| formula | symmetry | case | method | remark | result |
|---|---|---|---|---|---|
| (CH3)2NNH2* dissociation to N(CH3)2* + NH2* on Ru(0001) with 1.9 chd/nm² preadsorbed | - | 1.59 nm² cell, chd: 1,3-cyclohexadiene | optB88-vdW//rev-vdW-DF2 | the same calculation in rev-vdW-DF2 missed its lab check on clean surfaces' barriers; any barrier to entering the layer is left out | E_TS − E(gas-phase reactant) -1.17 eV |
| Sr-substituted m-phase Hf0.25Zr0.75O2 (P21/c) with a Sr cation fraction of 6.25% and a compensating O-vacancy fraction of 3.12% | - | zero stress, one Zr23Hf7Sr2O62 special quasirandom structure (SQS) | r2SCAN+rVV10 | - | beta angle of the monoclinic unit cell 98.7 °; volume per cation 35.23 Å³ |
| Cu (copper) | Fm-3m, cubic | periodically ordered alloy containing 1 Ag_Cu per 16 Cu lattice sites, neutral Cu15Ag cell of space group Im-3m, uniaxial tension along [110], other stress components relaxed | r2SCAN | - | energy relative to the unstrained structure at 8.8% tensile strain 21.8 meV atom⁻¹; energy relative to the unstrained structure at 10% tensile strain 25.4 meV atom⁻¹ |
| rutile tin dioxide | P4_2/mnm, tetragonal | Co_Sn, charge 0, spin 1/2, about D2h symmetry, nucleus: Sn with 6 O at 2.06 to 2.07 Å, 5.74 Å from the atom with the most spin, mean of 8 alike | DD-PBE0 on HSE06 geometries | the isotropic part lacks core polarization | isotropic component of the tin-119 hyperfine tensor -4.00 MHz; anisotropic ¹¹⁹Sn hyperfine coupling constant b (A∥ = a + 2b) -0.10 MHz |
| hexacoordinate site on the (100) face of ScF3 | - | reaction Sc* + 3 F* + HNMe2(g) → Sc vacancy + ScF2(NMe2)(g) + HF(g) at a top Sc atom (originally bonded to 6 F), in-plane supercell area: 1.62 nm2 | RPBE//r2SCAN+rVV10 | r2SCAN+rVV10 missed its lab check on which materials etch; includes a rearrangement of the surface; the vacancy's form may be peculiar to r2SCAN+rVV10 | overall energy of reaction per atom etched 5.42 eV |
| CdTe (cadmium telluride) | F-43m, cubic | tin on the cadmium sublattice at the Te-core 30° Shockley partial dislocation, 1/6⟨112⟩ Burgers vector, ⟨110⟩ line direction, (111) glide plane, lowest-energy core among those tried, defects 18.5 Å apart along the line | r2SCAN | this method missed its lab check in Si; includes the potential of a charged line, which depends on the cell | E_bind to the dislocation, positive when bound, E_F at 57% of E_g from the valence band maximum, q_core = +2 and q_bulk = +1 0.75 eV; binding energy to the dislocation in charge state +2 (positive = attractive) 1.04 eV; binding energy to the dislocation in charge state +1 (positive = attractive) 0.66 eV |
| zinc blende indium phosphide | - | Mg_In, minimum-energy configuration at every charge state | HSE06 | - | isotropic elastic dipole in charge state -1 with the Fermi level at the VBM (positive for lattice expansion) -1.2 eV |
| reaction Ti(CH3)2Cp2* → Ti(cyclo[CCHCHCHCH])(CH3)2(Cp)* + H* on Si-terminated C54-TiSi2(111) precovered with 8.8 Cl per nm² | - | periodic surface cell of 1.82 square nanometres | rev-vdW-DF2 | this method missed its lab check on clean surfaces' barriers; the barrier may be far too high, as the path may not begin at the reactant's lowest pose; the surface itself rearranges; counts from the reactant's rearranged layer; the top may be too high, as its layer is in a higher form than the reactant's; may include a further rebuilding of the surface | E_TS − E(gas-phase reactant) 2.03 eV |